{"compound": "CaCl2", "system": "sheet", "method": "HSE06", "electron affinity (EA) [eV]": 1.77}
{"compound": "GeBiSbTe4", "system": "2D sheet", "method": "PBE", "remark": "doubtful", "electron affinity (EA) [eV]": 4.90}
{"compound": "PbO", "system": "sheet, on the lattice of SnO", "method": "LDA", "remark": "doubtful: it relaxed to a cell whose proportions differ from the given one's by over 8%", "electron affinity (EA) [eV]": 2.86}
{"compound": "GaAlTe2", "system": "sheet, -0.8% biaxial strain in its plane", "method": "PBEsol+SOC", "remark": "doubtful", "electron affinity (EA) [eV]": 3.69}